DFT results

| formula | symmetry | method | atomic volume [A^3/atom] |
|---|---|---|---|
| Ba3GaO | Pm-3m, no. 221 | WC | 31 |